Calculated properties

At the B2GP-PLYP-D3(BJ)//ωB97X-D3(BJ) level, the gas-phase dissociative ionization e⁻ + GaCl(OiPr) → Ga(OiPr) + Cl⁺ + 2 e⁻ (remark: not checked against measurements) shows a thermochemical threshold at 0 K of 15.02 eV.

At the CCSD(T)//ωB97X-D3(BJ) level, the gas-phase ion-pair formation e⁻ + InMe2(NH3) → InMe2⁻ + NH3⁺ + e⁻ (remark: not checked against measurements) shows a thermochemical threshold at 0 K of 9.33 eV.

According to r2SCAN-D4//ωB97X-D3(BJ), the gas-phase electron-impact dissociative ionization TaI + e⁻ → Ta⁺ + I + 2e⁻ (remark: not checked against measurements; includes a large, rough spin-orbit shift; a ground state's spin is unsure; an atom's spin-orbit lowering may be too small) has a thermochemical threshold at 0 K of 10.20 eV.

According to CCSD(T)//ωB97X-D3(BJ), the gas-phase dissociative ionization e⁻ + SiMe2(SH) → SiMe(SH)⁺ + CH3 + 2 e⁻ (remark: not checked against measurements) has a thermochemical threshold at 0 K of 10.46 eV.

According to B2GP-PLYP-D3(BJ)//ωB97X-D3(BJ), the gas-phase DEA channel B(CF3)2 + e⁻ → B(CF3)⁻ + CF3 (remark: not checked against measurements) has a thermochemical threshold at 0 K of 2.27 eV.

At the PBE0-D3(BJ)//ωB97X-D3(BJ) level, the gas-phase dissociative ionization e⁻ + SnHMe3 → SnHMe2 + CH3⁺ + 2 e⁻ (remark: not checked against measurements) shows a thermochemical threshold at 0 K of 12.86 eV.

According to ωB97M-V//ωB97X-D3(BJ), the gas-phase dissociative electron attachment e⁻ + GaMe(O2CH) → Ga(O2CH)⁻ (rearranged) + CH3 (remark: not checked against measurements) has a thermochemical threshold at 0 K of 0.95 eV.

According to B2GP-PLYP-D3(BJ)//ωB97X-D3(BJ), the gas-phase dissociative ionization e⁻ + ZnH(OEt) → ZnH + OEt⁺ (rearranged) + 2 e⁻ (remark: not checked against measurements) has a thermochemical threshold at 0 K of 10.04 eV.